Calculated properties

orthorhombic ScOCl [#59] was studied in SG4, where its calculated E_g (direct) equals 4.204 eV.
Within PET-OMAD-S+D3(BJ) (machine-learned potential), zinc-blende GeC [#216] is found to have an atomic volume of 11.7 A^3/atom.
Within HSE06+D3(BJ), trigonal Ti₃Sn₂S₅Se₅ [#156] (at 4 GPa) is found to have a N(E) within ~0.4 eV of E_F of 0.114 states/eV per atom.
cubic Ta-Pt-Cu-Zn compound TaPtCuZn [#216] was studied in PET-OMAD-S (machine-learned potential), where its single-crystal elastic constant C11 equals 196.5 GPa, its single-crystal elastic constant C12 equals 198.6 GPa and its single-crystal elastic constant C44 equals 63.55 GPa.
Within HSE06, hexagonal strontium nickel gold phosphide (Sr₂NiAuP₂) [#187] is found to have a K_0 of 75 GPa.
monoclinic SrSnHgO₂Br₂ [#8] (on the lattice of SrSnHgO2Cl2) was studied in r2SCAN, where its low-frequency dielectric constant equals 13.5.
tetragonal Y-Zn-Ga compound YZn₂Ga₂ [#139] (at 4.5 GPa) was studied in vdW-DF3-opt2, where its N(E) within ~0.2 eV of E_F equals 0.243 states/eV per atom.
Within r2SCAN+D3(BJ)-ATM, ZrTiSe3S3 [Pm] is found to have an atomic volume of 21.3 A^3/atom.
Within r2SCAN, rhombohedral gallium aluminum phosphide (GaAlP₂) [#160] (at 4.5 GPa) is found to have an atomic volume of 19.5 A^3/atom.
Within PBEsol, rhombohedral Cd₂Be₄S₅Se [#160] is found to have an electron effective mass of 0.33 mₑ.
monoclinic Ta-Cu-Ag-Al compound Ta₄CuAg₃Al₄ [#10] was studied in MACE-MPA-0 (machine-learned potential), where its formation energy equals -0.04 eV/atom.
tetragonal cesium magnesium cadmium phosphide (CsMg₂Cd₂P₃) [#99] (on the lattice of CsMg2Cd2As3) was studied in HSE06, where its calculated E_g (direct) equals 1.821 eV.